HSE06 hybrid DFT run on bixbyite dysprosium oxide, magnesium incorporated on the dysprosium sublattice, lattice site of multiplicity 8 and Wyckoff letter a, bonded to 6 O, bond lengths averaging 2.28 Å finished: magnitude of the Mg displacement from its lattice site for defect charge +3 = 0.49 Å